r²SCAN, for the best-conducting or the mean polarisation gives orthorhombic molybdenum nitride (Mo$_4$N$_3$) (#44) (remark: above a zero of ε1 at 1.78 eV that is too damped to count) a lowest plasmon energy (best-conducting or mean polarization) of 13.41 eV. r²SCAN, for the best-conducting or the mean polarisation gives hexagonal neodymium zinc germanide (Nd$_2$Zn$_6$Ge$_3$) (#189) (remark: above a zero of ε1 at 0.32 eV that is too damped to count) a lowest plasmon energy (best-conducting or mean polarization) of 14.35 eV. r²SCAN, for the best-conducting or the mean polarisation gives orthorhombic niobium selenide (NbSe$_5$) (#63) (remark: above a zero of ε1 at 2.07 eV that is too damped to count) a lowest plasmon energy (best-conducting or mean polarization) of 7.55 eV. r²SCAN+rVV10, for the best-conducting or the mean polarisation gives Tm10In3Sb3 (P-62m) (remark: above a zero of ε1 at 0.39 eV that is too damped to count) a lowest plasmon energy (best-conducting or mean polarization) of 13.97 eV. r²SCAN, for the best-conducting or the mean polarisation gives tetragonal praseodymium bismuth telluride (Pr$_5$Bi$_4$Te) (#87) a lowest plasmon energy (best-conducting or mean polarization) of 0.75 eV. r²SCAN, for the best-conducting or the mean polarisation predicts that hexagonal yttrium rhodium phosphide (YRh$_6$P$_4$) (#174) (remark: above a zero of ε1 at 0.91 eV that is too damped to count) has a lowest plasmon energy (best-conducting or mean polarization) of 21.54 eV. r²SCAN, for the best-conducting or the mean polarisation predicts that Ta5Se2 (I4/mmm) (remark: above a zero of ε1 at 1.11 eV that is too damped to count) has a lowest plasmon energy (best-conducting or mean polarization) of 22.19 eV. r²SCAN, for the best-conducting or the mean polarisation predicts that HgCd4 (I4/mmm) has a lowest plasmon energy (best-conducting or mean polarization) of 8.01 eV.